hafnium lead carbide MAX phase / SevenNet-0 (machine-learned potential) / V/N: 18 Å^3/atom
Ta2Zr2GeSi (space group P4mm) / hybrid DFT (HSE06) / formation energy per atom: -0.3 eV/atom
ordered Al0.5In0.5P0.25As0.25Sb0.5 (space group Cm, #8) / MACE-MPA-0 (machine-learned potential) / Hill-averaged shear modulus GH: 23.08 GPa / VRH-averaged elastic modulus E: 60.37 GPa / highest Γ-point phonon frequency of the simulation cell: 335.0 cm⁻¹ / excess enthalpy over a mechanical mixture of Cm In4PAsSb2 and Cm Al4PAsSb2: 13.68 meV atom⁻¹ / Hill-averaged Poisson ratio: 0.308 / HV (empirical estimate): 3.485 GPa
Ag1 Au1 La2 (space group Amm2, #38) / PET-MAD-S 1.6 (machine-learned potential) (remark: without LO-TO splitting) / highest optical phonon frequency at Γ: 124 cm⁻¹
ordered Hf0.25Ti0.75S0.75Se1.25 (space group P3m1, #156) / DFT (LDA) / V/N: 20 Å^3/atom
N2 Ti1 W1 Zr1 (space group Cc, #9) / DFT-PBEsol / formation energy per atom: -1.2 eV/atom
magnesium sulfide (space group R3m, #160), same cell size and shape as MgSe / DFT (r2SCAN) (remark: doubtful: two programs disagree under PBEsol) / softest optical mode frequency at q = 0 (negative if unstable): 89.09 cm⁻¹
ordered Mg0.75Hg0.25S0.25Se0.75 (space group Amm2, #38) / DFT (LDA) / harmonic average of the effective mass of holes over crystal directions: 0.387 m0 / Hill-averaged shear modulus GH: 13.86 GPa / VRH-averaged elastic modulus E: 38.44 GPa / highest Γ-point phonon frequency of the simulation cell: 340.6 cm⁻¹ / Hill-averaged Poisson ratio: 0.386 / vL (polycrystal): 4.095 km s⁻¹
ordered Zn0.5Hg0.5Se (space group Cm, #8), +2% strain along the [001] axis, no transverse cell relaxation / MACE-MPA-0 (machine-learned potential) (remark: without LO-TO splitting) / highest optical phonon frequency at Γ: 183 cm⁻¹
Ag3 Mg2 Ni1 (space group R-3m, #166) / DFT (r2SCAN) / volumetric mass density: 6.791 g/cm³ / avg. NN distance rNN: 2.741 angstrom / a-axis lattice constant: 5.384 angstrom / cell parameter along the c axis: 12.59 angstrom / average of the 6 shortest interatomic distances from the Ag site: 2.665 angstrom
Be2 C3 (space group Pnnm, #58) / PBEsol+D3(BJ) / formation energy per atom: 0.4 eV/atom
S1 Te2 Zn3 (space group Cmc21, #36) / PET-OMAD-S (machine-learned potential) (remark: without LO-TO splitting) / highest optical phonon frequency at Γ: 298 cm⁻¹